* SrHI (space group P4/nmm): r2SCAN+rVV10 strontium electric field gradient (Vzz) 3.61 ×10²¹ V/m², Sr quadrupolar asymmetry parameter ηQ 0.00, absolute value of eQV_zz/h at the strontium nucleus 26.6 MHz, Sr NQR frequency ν_NQR (highest line) 4.43 MHz, hydrogen electric field gradient (Vzz) -0.051 ×10²¹ V/m², H quadrupolar asymmetry parameter ηQ 0.00
* SmCo4B4 (samarium cobalt boride) (space group P42/n): r2SCAN density of states at the Fermi level 0.40 per eV per atom
* CaMgPtGa (space group Amm2): r2SCAN magnesium electric field gradient (Vzz) 1.52 ×10²¹ V/m², Mg quadrupolar asymmetry parameter ηQ 0.61, absolute value of eQV_zz/h at the magnesium nucleus 7.29 MHz, Mg NQR frequency ν_NQR (highest line) 2.06 MHz, gallium electric field gradient (Vzz) 2.67 ×10²¹ V/m², Ga quadrupolar asymmetry parameter ηQ 0.41
* Cr3C (chromium carbide) (space group Cmcm): r2SCAN ωp 2.48 eV, root mean square (RMS) electron velocity on the Fermi surface 1.82 ×10⁵ m/s, ρλ 15.8 ×10⁻¹⁶ Ω m², smallest intraband plasma frequency 1.06 eV, plasma frequency along the direction where it is highest 3.43 eV, ρ0λ along the best axis 9.01 ×10⁻¹⁶ Ω m²
* La5As4Te (space group C2/m): r2SCAN+rVV10 free-carrier plasma energy without interband screening 2.89 eV, unscreened plasma energy (minimum over polarisation directions) 2.73 eV, lowest-energy plasmon 0.92 eV, transparency window width above the plasmon energy 0.52 eV, opaque-surface solar absorptance α_sol 67 %, luminous transmittance of a 10 nm thick film 46 %
* intermetallic Cr4Pt15Cu (space group P4/mmm): r2SCAN orbital-resolved DOS at EF for Cr 3d (eV⁻¹ per Cr atom) 1.33, orbital-resolved DOS at EF for Pt 5d (eV⁻¹ per Pt atom) 1.11, orbital-resolved DOS at EF for Cu 3d (eV⁻¹ per Cu atom) 0.28
* NaPb2GaO6 (sodium lead gallium oxide) (space group R3): r2SCAN shifted to the HSE06 gap refractive index perpendicular to the c axis at 589 nm 2.64, index of refraction along c at a wavelength of 589 nm 2.70
* Rb3U4O12 (space group R-3m): r2SCAN+U Rb 4p electron count per atom (filled states) 5.9, Rb 4p-band center vs. VBM (occupied states) -9.50 eV, U 6d electron count per atom (filled states) 1.6, U 6d-band center vs. VBM (occupied states) -3.62 eV, U 5f electron count per atom (filled states) 2.5, U 5f-band center vs. VBM (occupied states) -1.74 eV
* cobalt hydroxybromide (space group C2/m): r2SCAN+U elastic shear modulus 25.5 GPa, modulus of elasticity in tension 67.2 GPa, Poisson's ratio (μ) 0.32, mass density 4.00 g/cm3, modulus of hydrostatic compression 61.6 GPa, AU 0.95
* AgCoRuF6 (silver cobalt ruthenium fluoride) (space group P-31c): r2SCAN+U mean Co spin moment together with the spin it induces in its surroundings 3 μB, mean Ru spin moment together with the spin it induces in its surroundings 1 μB
* Na2FeU2(C2O4)6·4H2O (space group P-1): r2SCAN+U stiffness matrix element C11 108 GPa, stiffness matrix element C12 16.1 GPa, stiffness matrix element C13 21.2 GPa, stiffness matrix element C22 89.9 GPa, stiffness matrix element C23 26.2 GPa, stiffness matrix element C33 68.8 GPa
* AgAuF3 (silver gold fluoride) (space group Pmmn): HSE06 computed smallest direct gap 2.08 eV